Crystal; Space group; Case; Method; Result
delafossite ScCuO2; #166; Sc-on-Cu antisite; r²SCAN with HSE06 band edges; "ZPL for capture of a valence-band hole (initial charge state +1) 2.13 eV; relaxation energy E_rel (hole capture, initial charge +1) 0.57 eV; average phonon energy ⟨ħω⟩ for hole trapping at a defect of charge +1 52 meV; classical NMP hole-capture barrier (initial charge state +1) 1.07 eV; free-to-bound emission peak (radiative hole capture, initial q = +1) 1.56 eV; free-to-bound emission linewidth at 300 K (hole capture in charge state +1) 0.46 eV"
Ti4La5O15; #165; (0001) surface plane, outermost layer La, subsurface 3 O; r²SCAN; direction-averaged surface stress (tensile positive) -1.0 N/m